According to r²SCAN+rVV10 shifted to the HSE06 gap, monoclinic C₁₃H₈O₃S (space group C2/c, #15) has a refractive index n (λ → ∞) of 1.91, a high-frequency dielectric constant ε_∞ of 3.63, a refractive index at a wavelength of 589 nm of 1.98, a birefringence in the long-wavelength limit of 0.476, an optical birefringence at 589 nm of 0.566 and an Abbe number of 15.

At the r²SCAN+rVV10 shifted to the HSE06 gap level, monoclinic K₅AgBr₆ (space group C2/m, #12) shows a refractive index n (λ → ∞) of 1.68, a high-frequency dielectric constant ε_∞ of 2.83, a refractive index at a wavelength of 589 nm of 1.71, a birefringence in the long-wavelength limit of 0.003, an optical birefringence at 589 nm of 0.004 and an Abbe number of 35.

At the r²SCAN shifted to the HSE06 gap level, hexagonal BaSn₃O₄ (space group P6̄2c, #190) shows a refractive index n (λ → ∞) of 2.31, a high-frequency dielectric constant ε_∞ of 5.33, a refractive index at a wavelength of 589 nm of 2.49, a birefringence in the long-wavelength limit of 0.067, an optical birefringence at 589 nm of 0.075 and a photon energy at which the direct absorption coefficient reaches 1 μm⁻¹ of 2.58 eV.

At the r²SCAN+rVV10 shifted to the HSE06 gap level, triclinic C₁₆H₂₄Cl₂N₂O₄ (space group P1̄, #2) shows a refractive index n (λ → ∞) of 1.77, a high-frequency dielectric constant ε_∞ of 3.13, a refractive index at a wavelength of 589 nm of 1.84, a birefringence in the long-wavelength limit of 0.362, an optical birefringence at 589 nm of 0.485 and a photon energy at which the direct absorption coefficient reaches 1 μm⁻¹ of 2.64 eV.

According to r²SCAN shifted to the HSE06 gap, chalcopyrite BeSnAs₂ (space group I4̄2d, #122) has a refractive index n (λ → ∞) of 3.31, a high-frequency dielectric constant ε_∞ of 10.9, a refractive index at a wavelength of 589 nm of 3.98, a birefringence in the long-wavelength limit of 0.152, an optical birefringence at 589 nm of 0.215 and a photon energy at which the direct absorption coefficient reaches 1 μm⁻¹ of 1.77 eV.

At the r²SCAN+rVV10 shifted to the HSE06 gap level, CsKNaCl3 (space group P21/m) shows a refractive index n (λ → ∞) of 1.57, a high-frequency dielectric constant ε_∞ of 2.48, a refractive index at a wavelength of 589 nm of 1.59, a birefringence in the long-wavelength limit of 0.007, an optical birefringence at 589 nm of 0.007 and an Abbe number of 49.

At the r²SCAN shifted to the HSE06 gap level, orthorhombic NaCuS₂ (space group Pnnm, #58) shows a refractive index n (λ → ∞) of 2.93, a high-frequency dielectric constant ε_∞ of 8.56, a birefringence in the long-wavelength limit of 1.295, an optical birefringence at 589 nm of 6.769, a photon energy at which the direct absorption coefficient reaches 1 μm⁻¹ of 2.01 eV and a calculated offset of the absorption onset above the band gap of 0.61 eV.

According to r²SCAN+rVV10 shifted to the HSE06 gap, triclinic C₄H₁₂O₁₀Sr (space group P1̄, #2) has a refractive index n (λ → ∞) of 1.55, a high-frequency dielectric constant ε_∞ of 2.39, a refractive index at a wavelength of 589 nm of 1.56, a birefringence in the long-wavelength limit of 0.114, an optical birefringence at 589 nm of 0.120 and an Abbe number of 65.

According to r²SCAN+rVV10 shifted to the HSE06 gap, rhombohedral CsKPtH₂ (space group R3m, #160) has a refractive index n (λ → ∞) of 1.91, a high-frequency dielectric constant ε_∞ of 3.63, a refractive index at a wavelength of 589 nm of 2.02, a birefringence in the long-wavelength limit of 0.105, an optical birefringence at 589 nm of 0.165 and an Abbe number of 10.

At the r²SCAN+rVV10 shifted to the HSE06 gap level, TlHg2PdBr8 (space group P-1) shows a refractive index n (λ → ∞) of 2.85, a high-frequency dielectric constant ε_∞ of 8.14, a refractive index at a wavelength of 589 nm of 3.00, a birefringence in the long-wavelength limit of 1.395, an optical birefringence at 589 nm of 1.693 and a photon energy at which the direct absorption coefficient reaches 1 μm⁻¹ of 0.73 eV.

At the r²SCAN+U+rVV10 shifted to the HSE06 gap level, monoclinic K₂MoBr₄Cl₂ (space group C2/m, #12) shows a refractive index n (λ → ∞) of 2.03, a high-frequency dielectric constant ε_∞ of 4.14, a refractive index at a wavelength of 589 nm of 2.38, a birefringence in the long-wavelength limit of 0.047, an optical birefringence at 589 nm of 0.420 and a photon energy at which the direct absorption coefficient reaches 1 μm⁻¹ of 1.71 eV.

At the r²SCAN+rVV10 shifted to the HSE06 gap level, C5H5CuIN3O2 (space group P21/c) shows a refractive index n (λ → ∞) of 2.04, a high-frequency dielectric constant ε_∞ of 4.17, a refractive index at a wavelength of 589 nm of 2.18, a birefringence in the long-wavelength limit of 0.401, an optical birefringence at 589 nm of 0.608 and a photon energy at which the direct absorption coefficient reaches 1 μm⁻¹ of 1.63 eV.

According to r²SCAN+rVV10 shifted to the HSE06 gap, orthorhombic SrLa₂Te₄ (space group Imma, #74) has a refractive index n (λ → ∞) of 2.61, a high-frequency dielectric constant ε_∞ of 6.81, a refractive index at a wavelength of 589 nm of 3.10, a birefringence in the long-wavelength limit of 0.066, an optical birefringence at 589 nm of 0.232 and a photon energy at which the direct absorption coefficient reaches 1 μm⁻¹ of 2.19 eV.

According to r²SCAN+rVV10 shifted to the HSE06 gap, CaMg3Br8 (space group R-3m) has a refractive index n (λ → ∞) of 1.83, a high-frequency dielectric constant ε_∞ of 3.33, a refractive index at a wavelength of 589 nm of 1.86, a birefringence in the long-wavelength limit of 0.027, an optical birefringence at 589 nm of 0.030 and an Abbe number of 36.

At the r²SCAN shifted to the HSE06 gap+SOC level, orthorhombic CaSc₂Te₄ (space group Imma, #74) shows a refractive index n (λ → ∞) of 3.00, a high-frequency dielectric constant ε_∞ of 8.99, a refractive index at a wavelength of 589 nm of 3.75, a birefringence in the long-wavelength limit of 0.059, an optical birefringence at 589 nm of 0.331 and a photon energy at which the direct absorption coefficient reaches 1 μm⁻¹ of 1.49 eV.

According to r²SCAN+U shifted to the HSE06 gap, rhombohedral ZnCoFe₄O₈ (space group R3m, #160) has a refractive index n (λ → ∞) of 2.22, a high-frequency dielectric constant ε_∞ of 4.91, a refractive index at a wavelength of 589 nm of 2.34, a birefringence in the long-wavelength limit of 0.047, an optical birefringence at 589 nm of 0.060 and a photon energy at which the direct absorption coefficient reaches 1 μm⁻¹ of 2.93 eV.

According to r²SCAN+U shifted to the HSE06 gap, orthorhombic FePO₄ (space group C222₁, #20) has a refractive index n (λ → ∞) of 1.64, a high-frequency dielectric constant ε_∞ of 2.71, a refractive index at a wavelength of 589 nm of 1.68, a birefringence in the long-wavelength limit of 0.015, an optical birefringence at 589 nm of 0.016 and an Abbe number of 23. Experiment gives FePO4 (heterosite, Pnma) a refractive index of 1.86 (at 589 nm, least principal value, natural mineral, may contain Mn).

According to r²SCAN shifted to the HSE06 gap, Sr2SmCu2NbO8 (space group I4/mcm) has a refractive index n (λ → ∞) of 2.24, a high-frequency dielectric constant ε_∞ of 5.02, a refractive index at a wavelength of 589 nm of 2.37, a birefringence in the long-wavelength limit of 0.259, an optical birefringence at 589 nm of 0.366 and an Abbe number of 10.

According to r²SCAN shifted to the HSE06 gap, monoclinic AgIn(HPO₄)₂ (space group P2₁/c, #14) has a refractive index n (λ → ∞) of 1.66, a high-frequency dielectric constant ε_∞ of 2.77, a refractive index at a wavelength of 589 nm of 1.68, a birefringence in the long-wavelength limit of 0.015, an optical birefringence at 589 nm of 0.015 and an Abbe number of 66.

According to r²SCAN+U+rVV10 shifted to the HSE06 gap, monoclinic V₃OF₁₁ (space group P2₁, #4) has a refractive index n (λ → ∞) of 1.74, a high-frequency dielectric constant ε_∞ of 3.03, a refractive index at a wavelength of 589 nm of 1.77, a birefringence in the long-wavelength limit of 0.148, an optical birefringence at 589 nm of 0.158 and an Abbe number of 31.

At the r²SCAN+U+rVV10 shifted to the HSE06 gap level, KMgCrBr6 (space group P-31c) shows a refractive index n (λ → ∞) of 1.86, a high-frequency dielectric constant ε_∞ of 3.45, a refractive index at a wavelength of 589 nm of 1.93, a birefringence in the long-wavelength limit of 0.035, an optical birefringence at 589 nm of 0.048 and an Abbe number of 15.

According to r²SCAN shifted to the HSE06 gap, K2NaIrH6 (space group Fm-3m) has a refractive index n (λ → ∞) of 1.83, a high-frequency dielectric constant ε_∞ of 3.35, a refractive index at a wavelength of 589 nm of 1.87, an Abbe number of 27, a photon energy at which the direct absorption coefficient reaches 1 μm⁻¹ of 5.09 eV and a calculated offset of the absorption onset above the band gap of 1.21 eV.

At the r²SCAN shifted to the HSE06 gap level, cubic Li₆GeBr₈ (space group Fm3̄m, #225) shows a refractive index n (λ → ∞) of 1.97, a high-frequency dielectric constant ε_∞ of 3.87, a refractive index at a wavelength of 589 nm of 2.03, an Abbe number of 21, a photon energy at which the direct absorption coefficient reaches 1 μm⁻¹ of 4.21 eV and a calculated offset of the absorption onset above the band gap of 0.27 eV.

At the r²SCAN shifted to the HSE06 gap level, tetragonal BaCaSn (space group P4/nmm, #129) shows a refractive index n (λ → ∞) of 3.65, a high-frequency dielectric constant ε_∞ of 13.3, a refractive index at a wavelength of 589 nm of 3.73, a birefringence in the long-wavelength limit of 0.148, an optical birefringence at 589 nm of 0.428 and a photon energy at which the direct absorption coefficient reaches 1 μm⁻¹ of 0.67 eV.